Simulation summary

compound; case; functional; remark; result
gaseous C2F; name: fluoroethynyl radical; ωB97M-V//ωB97X-D3(BJ); -; "IP_ad 11.03 eV; adiabatic electron affinity (EA_a) 3.14 eV"
α-cristobalite SiO2 (101) with silanol number αOH = 4.9 nm⁻² (single silanols); "C atom (in C2H6In; bonded to 3 H and In; one of 2 alike) of the adsorbed product of the step O-H* + InMe3 → O-InMe2* + CH4, adsorbed at a surface density of 0.61 × 10¹⁴ per cm²"; HSE06 ΔSCF on r²SCAN+rVV10 geometries; "its lab check passed, but had no case like this; the product may have lower forms"; C 1s BE (vs. E_vac of the adsorbate-free surface, one-point calibration to experiment) 289.38 eV
*CH2CHCHCH + *O → *CH2CHCHC + *OH on Ru(10-11); -; rev-vdW-DF2; not checked against measurements; reaction energy at infinite separation of the adsorbed species -0.08 eV
CCCHCHCHCHCHO/Cu(111); -; r²SCAN+rVV10//rev-vdW-DF2; the same calculation in rev-vdW-DF2 missed its lab check; E_f [CH4(g)/H2O(g)/H2(g) reference] 10.38 eV